With AM05, we obtain for TaZrW2 (space group P2/m, #10) (remark: doubtful: it includes the strain energy of another functional's geometry) an enthalpy of formation of 0.10 eV atom⁻¹. When Nb2O5 (orthorhombic, Pbam) is measured, the band gap is 3.5 eV. With PBE+D2, we obtain for R-Nb2O5 (space group C2/m, #12) a calculated lowest direct bandgap of 2.914 eV. Calculations on Au3Ag2In2Sn3 (space group Pm, #6) with SCAN (remark: doubtful: it includes the strain energy of another functional's geometry) yield an enthalpy of formation of -0.04 eV atom⁻¹. With RPBE, we obtain for Cd4Hg2STe5 (space group P3m1) a calculated electronic band gap of 0.00 eV.